Computed values

Calculations on Al2AsSb [P-4m2, No. 115] with r2SCAN+D3(BJ) yield a hole effective mass mh* harmonically averaged over directions of 0.228 m_0. Calculations on CdHg2Zn2Te5 [Cm, No. 8] with PET-OMat-S (machine-learned potential) yield an atomic volume of 33.7 Å^3/atom.